According to DFT-PBEsol, wurtzite MnTe (P63mc) (+2% biaxial strain in the (10-10) plane, other dimensions held) (remark: not the ground state) has an average nearest-neighbor distance of 2.740 Å, a minimum distance from Te to its nearest neighbors of 2.740 Å and a longest Te bond length in the first coordination shell of 2.754 Å.

According to DFT-r2SCAN, Sr2MgGa2As4 (C2/m) (+1.5% shear strain between [100] and [010]) has an average nearest-neighbor distance of 2.643 Å, a minimum distance from Mg to its nearest neighbors of 2.752 Å and a longest Mg bond length in the first coordination shell of 3.340 Å.